First-principles data

With r2SCAN+rVV10, we obtain for CdIn2I4 [P21] a mean atomic volume of 39.7 Å³ per atom. With r2SCAN+D4, we obtain for Ti2O3(C2O4) [C2/m] a magnetic moment of 0.00 Bohr magnetons per atom. Calculations on gallium oxyhydroxide (GaO(OH)) [R3m] with r2SCAN+rVV10 yield a theoretical Eg^dir of 4.64 eV. In experiments on GaO(OH) (α, Pnma), the optical gap is 5.27 eV (direct allowed transition, sol-gel dip-coated film on quartz, UV-VIS absorption). With r2SCAN, of the electrons alone, at long wavelengths, we obtain for ZnGaTeCl3 [C2/m] a birefringence of 0.313 and a n of 1.989. With r2SCAN+rVV10, we obtain for KAlSi [P63/mmc] a magnetic moment of 0.00 Bohr magnetons per atom. With r2SCAN+rVV10, we obtain for CsAgI2 [Cmcm] a ΔEf of -1.03 eV atom⁻¹. With r2SCAN+rVV10, we obtain for BaAu2 [P6/mmm] a magnetic moment of 0.00 Bohr magnetons per atom. With G₀W₀@r2SCAN (without spin-orbit coupling, for such light atoms), we obtain for Ca2VN3 [P-1] a theoretical min. direct gap (G0W0, incl. SOC) of 2.70 eV and a theoretical offset of the smallest direct gap above the band gap in G0W0 with SOC of 0.10 eV. Calculations on Cs2SrCl4 [Pbam] with r2SCAN+rVV10 yield a frequency of the lowest-lying optical mode of 27 cm^-1 and a highest vibrational frequency of 231 cm^-1. Calculations on RhIrBeSi [F-43m] with DFT-PBEsol yield a bulk resistivity at room temperature of 10.8 uOhm cm. With DFT (r2SCAN), we obtain for fluorite-type scandium dihydride [Fm-3m] a density of 2.88 g cm⁻³, an E_hull (compound itself excluded from the hull) of -33 meV/atom and a N(EF) of 0.22 per eV per atom. Measurements on ScH2 (Fm-3m) find a density of 2.851 g/cm³ (CaF2 type, 298 K). With an optimally tuned hybrid (PBE-based), we obtain for K3P4F3 [P2/m] an offset of the lowest direct gap above the band gap, calculated with the optimally tuned hybrid of 0.19 eV, a short-range HFX fraction αSR (tuned) of 45.5 % and a spread of the Wannier function used for tuning of 0.67 Å². Calculations on chalcopyrite zinc silicon arsenide with r2SCAN+rVV10 yield a density of 4.75 g cm⁻³, an E_hull (compound itself excluded from the hull) of -112 meV/atom and a cohesive energy (E_coh) of 3.42 eV atom⁻¹. In experiments on it, the density is 4.7 g/cm³ (chalcopyrite). Calculations on 1T'''-molybdenum disulfide with r2SCAN+rVV10 yield a ΔEf of -0.79 eV atom⁻¹. Experimentally, MoS2 (2H, P63/mmc) has a formation enthalpy of -276.14 kJ/mol (298 K). Calculations on Rb2LiFeF6 [Fm-3m] with r2SCAN+U yield a maximum local moment m_max of 4.10 μ_B, a saturation magnetisation μ_0M_s of 0.00 T and a ferromagnetic stabilization energy relative to the lowest competing magnetic order of -1 meV per magnetic atom. With DFT (r2SCAN), we obtain for Ca4SnTe5 [I4/m] a magnetic moment of 0.00 Bohr magnetons per atom.